Simulation summary

r²SCAN predicts that Ru4Os5Ga3Al3Si9 [P-1] has a D_calc of 9.30 g/cm3, a decomposition energy ΔE_d (compound minus competing phases) of 15 meV per atom and a cohesive energy E_c of 5.83 eV per atom.
r2SCAN+U predicts that MgNiP2O7 [P21] has a D_calc of 3.24 g/cm3 and a decomposition energy ΔE_d (compound minus competing phases) of 43 meV per atom.
r²SCAN gives thorium iridium hydride (ThIrH) [P-6m2, No. 187] a D_calc of 13.53 g/cm3, a decomposition energy ΔE_d (compound minus competing phases) of 340 meV per atom, a cohesive energy E_c of 5.62 eV per atom and a Fermi-level density of states of 0.07 per eV per atom.
r²SCAN predicts that beryllium niobium vanadium nitride (Be₄NbVN₆) [P1, No. 1] has a D_calc of 4.06 g/cm3, a decomposition energy ΔE_d (compound minus competing phases) of 43 meV per atom and a cohesive energy E_c of 5.67 eV per atom.
r²SCAN gives magnesium titanium nickel germanide (Mg₃TiNi₈Ge₄) [Pm-3m, No. 221] a D_calc of 7.34 g/cm3, a decomposition energy ΔE_d (compound minus competing phases) of 115 meV per atom, a cohesive energy E_c of 4.22 eV per atom and a Fermi-level density of states of 0.56 per eV per atom.
r²SCAN predicts that calcium molybdenum oxide (CaMo₃O₆) [Cm, No. 8] has a D_calc of 5.51 g/cm3, a decomposition energy ΔE_d (compound minus competing phases) of 128 meV per atom and a cohesive energy E_c of 5.80 eV per atom.
r2SCAN+rVV10 predicts that bismuth arsenide (Bi₁₇As₂) [R3m, No. 160] has a D_calc of 9.54 g/cm3, a decomposition energy ΔE_d (compound minus competing phases) of 21 meV per atom, a cohesive energy E_c of 2.59 eV per atom and a Fermi-level density of states of 0.16 per eV per atom.
r²SCAN gives the Mg-Cu-Ga compound Mg₂Cu₃Ga [R-3m, No. 166] a D_calc of 5.90 g/cm3, a decomposition energy ΔE_d (compound minus competing phases) of 7 meV per atom, a cohesive energy E_c of 3.22 eV per atom and a Fermi-level density of states of 0.25 per eV per atom.
r²SCAN gives ordered Cd₀.₅Zn₀.₅O [Pmc2₁, No. 26] a D_calc of 6.37 g/cm3, a decomposition energy ΔE_d (compound minus competing phases) of 48 meV per atom and a cohesive energy E_c of 3.45 eV per atom.
r²SCAN gives NNb₄O₃ [Pm-3m, No. 221] a D_calc of 8.14 g/cm3, a decomposition energy ΔE_d (compound minus competing phases) of 678 meV per atom, a cohesive energy E_c of 6.21 eV per atom and a Fermi-level density of states of 0.38 per eV per atom.
r²SCAN predicts that PbSb2O6-type CaSb2O6 [P-31m] has a D_calc of 5.23 g/cm3, a decomposition energy ΔE_d (compound minus competing phases) of -78 meV per atom and a cohesive energy E_c of 4.76 eV per atom.
r²SCAN predicts that ordered MgSe₀.₅S₀.₅ [Pna2₁, No. 33] has a D_calc of 2.71 g/cm3, a decomposition energy ΔE_d (compound minus competing phases) of 14 meV per atom and a cohesive energy E_c of 3.79 eV per atom.
r²SCAN predicts that O₄SbTa [Pna2₁, No. 33] has a D_calc of 7.49 g/cm3, a decomposition energy ΔE_d (compound minus competing phases) of -35 meV per atom and a cohesive energy E_c of 6.07 eV per atom. In the lab, it shows a density of 7.53 g/cm³ (stibiotantalite).
r²SCAN predicts that K8Ba4Y4Se11SI3Br [Pm] has a D_calc of 4.03 g/cm3, a decomposition energy ΔE_d (compound minus competing phases) of 63 meV per atom and a cohesive energy E_c of 4.12 eV per atom.
r2SCAN+rVV10 gives ordered Mg₀.₅Hg₀.₅O [R-3m, No. 166] a D_calc of 8.12 g/cm3, a decomposition energy ΔE_d (compound minus competing phases) of 1 meV per atom and a cohesive energy E_c of 3.80 eV per atom.
r²SCAN predicts that Mg6Ti2TaO5N4 [P-3m1] has a D_calc of 5.36 g/cm3, a decomposition energy ΔE_d (compound minus competing phases) of 56 meV per atom, a cohesive energy E_c of 5.72 eV per atom and a Fermi-level density of states of 0.14 per eV per atom.
r2SCAN+rVV10 predicts that MgInAlS4 [P2/m] has a D_calc of 3.16 g/cm3, a decomposition energy ΔE_d (compound minus competing phases) of 42 meV per atom and a cohesive energy E_c of 4.12 eV per atom.
r²SCAN gives Hf3Ge2 [P4/mbm] a D_calc of 12.06 g/cm3, a decomposition energy ΔE_d (compound minus competing phases) of -13 meV per atom, a cohesive energy E_c of 6.13 eV per atom and a Fermi-level density of states of 0.61 per eV per atom.
r²SCAN gives calcium scandium carbide (CaScC) [R3m, No. 160] a D_calc of 2.41 g/cm3, a decomposition energy ΔE_d (compound minus competing phases) of 209 meV per atom, a cohesive energy E_c of 4.78 eV per atom and a Fermi-level density of states of 0.38 per eV per atom.
r2SCAN+rVV10 predicts that Ga₄GeS₄ [I-4, No. 82] has a D_calc of 4.06 g/cm3, a decomposition energy ΔE_d (compound minus competing phases) of 29 meV per atom and a cohesive energy E_c of 3.83 eV per atom.
r²SCAN predicts that GeN₂Zn [I-42d, No. 122] has a D_calc of 6.09 g/cm3 and a cohesive energy E_c of 4.06 eV per atom.
r²SCAN predicts that potassium titanium oxide (KTiO₂) [R-3m, No. 166] has a D_calc of 3.93 g/cm3, a decomposition energy ΔE_d (compound minus competing phases) of 103 meV per atom, a cohesive energy E_c of 5.39 eV per atom and a Fermi-level density of states of 0.22 per eV per atom.
MS2 predicts that calcium praseodymium germanide (Ca₃PrGe₄) [Pmm2, No. 25] has a D_calc of 4.67 g/cm3 and a Fermi-level density of states of 0.50 per eV per atom.
r2SCAN+U predicts that mercury iron oxide (HgFe₂O₄) [Fd-3m, No. 227] has a D_calc of 7.31 g/cm3 and a decomposition energy ΔE_d (compound minus competing phases) of 64 meV per atom.